According to r²SCAN on HSE06 geometries, a La_Hf center in monoclinic HfO2 (P2_1/c, monoclinic) (charge +2, spin 3/2, about C1 symmetry, nucleus: O with 3 Hf at 2.09 to 2.24 Å and 1 O at 2.31 Å, 5.25 Å from the atom with the most spin) (remark: a lower, rearranged state exists) has a quadrupole coupling eQVzz/h of ¹⁷O of -6.20 MHz and a net spin on the atom (in its Voronoi cell) of 0.395 electrons.
At the PBEsol on HSE06 geometries level, a H_i center in rutile TiO2 (charge 0, spin 1/2, about C1 symmetry, nucleus: O with 3 Ti at 1.89 to 2.05 Å, 2.05 Å from the atom with the most spin) (remark: the sign means little, as η is near 1) shows a quadrupole coupling eQVzz/h of ¹⁷O of 1.09 MHz.
According to r²SCAN on HSE06 geometries, a C_O center in ZnO (charge -1, spin 1/2, about C1 symmetry, nucleus: O with 4 Zn at 1.95 to 2.03 Å, 3.22 Å from the atom with the most spin) has a quadrupole coupling eQVzz/h of ¹⁷O of 0.49 MHz and a net spin on the atom (in its Voronoi cell) of 0.029 electrons.
At the r²SCAN on HSE06 geometries level, an As_Zr center in monoclinic ZrO2 (charge -2, spin 1/2, about C1 symmetry, nucleus: O with 3 Zr at 2.06 to 2.17 Å, 3.34 Å from the atom with the most spin) (remark: this charge is never the stable one; the sign means little, as η is near 1) shows a quadrupole coupling eQVzz/h of ¹⁷O of -0.59 MHz.
At the PBEsol on HSE06 geometries level, N on O's site next to interstitial H in HfSiO4 (I41/amd) (charge -1, spin 1/2, about C1 symmetry, nucleus: O with 1 Si at 1.61 Å and 2 Hf at 2.18 to 2.19 Å, 2.19 Å from the atom with the most spin) (remark: this charge is never the stable one; not a gapped ground state in this method; the sign means little, as η is near 1) shows a quadrupole coupling eQVzz/h of ¹⁷O of -2.45 MHz.
At the r²SCAN on HSE06 geometries level, a Cr_Si center in α-quartz SiO2 (charge 0, spin 1, about C2 symmetry, nucleus: O with 1 Si at 1.62 Å and 1 Cr at 1.74 Å, 1.74 Å from the atom with the most spin, mean of 2 alike, the lower in isotropic coupling's size of 2 such) shows a quadrupole coupling eQVzz/h of ¹⁷O of -4.26 MHz and a net spin on the atom (in its Voronoi cell) of 0.052 electrons.
According to PBEsol on HSE06 geometries, interstitial N in alpha-Al2O3 (R-3c) (charge 0, spin 1/2, about C1 symmetry, nucleus: O with 4 Al at 1.83 to 2.08 Å, 2.35 Å from the atom with the most spin) (remark: the sign means little, as η is near 1) has a quadrupole coupling eQVzz/h of ¹⁷O of -2.01 MHz.
At the HSE06 level, a Na_Ga center in β-Ga2O3 (C2/m, monoclinic) (charge -1, spin 1/2, on the Ga site with 6 O at a mean 2.00 Å, about C1 symmetry, nucleus: O with 2 Ga at 1.77 to 1.78 Å and 1 Na at 2.11 Å, 3.18 Å from the atom with the most spin) (remark: the sign means little, as η is near 1) shows a quadrupole coupling eQVzz/h of ¹⁷O of -5.21 MHz and a field-gradient asymmetry η of 1.
According to r²SCAN on HSE06 geometries, Zn on Ga's site next to interstitial H in InGaZnO4 (P2/m) (Ga and Zn ordered in rows, charge +1, spin 1/2, about C1 symmetry, nucleus: O with 1 Zn at 1.97 Å and 3 In at 2.17 to 2.19 Å, 2.88 Å from the atom with the most spin) has a quadrupole coupling eQVzz/h of ¹⁷O of -1.19 MHz and a net spin on the atom (in its Voronoi cell) of 0.070 electrons.
According to HSE06, the Zn_In-Va_In associate in bixbyite In2O3 (charge -1, spin 1/2, on the In site with 6 O at a mean 2.18 Å and the In site with 6 O at a mean 2.19 Å, about C1 symmetry, nucleus: O with 1 Zn at 2.13 Å and 3 In at 2.17 to 2.20 Å, 2.88 Å from the atom with the most spin) (remark: the sign means little, as η is near 1) has a quadrupole coupling eQVzz/h of ¹⁷O of 0.82 MHz and a field-gradient asymmetry η of 0.91.
According to PBEsol on HSE06 geometries, a N_O center in zircon-type ZrSiO4 (charge 0, spin 1/2, about Cs symmetry, nucleus: O with 1 Si at 1.62 Å and 2 Zr at 2.13 to 2.27 Å, 2.81 Å from the atom with the most spin, mean of 2 alike) (remark: the sign means little, as η is near 1) has a quadrupole coupling eQVzz/h of ¹⁷O of -2.28 MHz.
According to DD-PBE0 on HSE06 geometries, a Va_Ge center in argutite (GeO2) (charge -3, spin 1/2, about C1 symmetry, nucleus: O with 2 Ge at 1.77 to 1.78 Å, 2.79 Å from the atom with the most spin) (remark: the sign means little, as η is near 1) has a quadrupole coupling eQVzz/h of ¹⁷O of -6.96 MHz.